DFT results

* TS1 for Al–N cleavage by H3PO4 in the AlN cluster model Al(NH2)2(NH3)-NHAl(NH2)2(NH3) in aqueous solution, 3 further explicit waters, etchant at 1 mol/L, a path on which the metal first binds the new group; at this point: Al-O forms: ωB97M-V/SMD//B3LYP-D4 Wiberg bond order (WBO) of the aluminum–nitrogen bond to the leaving group 0.48, central Al atomic charge (IAO) 1.44 e, partial charge on the leaving nitrogen from intrinsic atomic orbital analysis -1.01 e, Wiberg bond order of the Al–O bond being formed 0.08
* second transition state in the aqueous oxidation of the Al-N bond of AlCl2(H2O)-NH2 (a cluster model of AlN) by H2O2, 3 further explicit waters, etchant at 1 mol/L, multistep oxidation; at this point: N-O forms, Al-N breaks, O-O breaks and 2 H transfers: ωB97M-V/SMD//B3LYP-D4 (remark: probably too high, as this functional overestimates saddles with a long O-O bond) Wiberg bond order (WBO) of the aluminum–nitrogen bond to the leaving group 0.11, central Al atomic charge (IAO) 1.20 e, partial charge on the leaving nitrogen from intrinsic atomic orbital analysis -0.65 e